Computed values

1. Ni2PdMn3Fe6 (P4/mmm): PBEsol+DMFT largest long-lived d-shell local moment in the paramagnetic state 1.309 μ_B, highest instantaneous on-site magnetic moment of the d electrons 2.235 μ_B, effective mass enhancement 2.557
2. BiAs3Te6 (P21/m): GGA-PBEsol cell volume per atom 30.6 A^3/atom
3. MoSeTe (P63mc): rev-vdW-DF2 direction-averaged hole mass mh (harmonic mean) 1.169 m_0
4. Ni3CuAg6Ru6 (Fmm2): r2SCAN+SOC density of states N(E) averaged over approximately EF ± 0.4 eV 0.972 states/eV per atom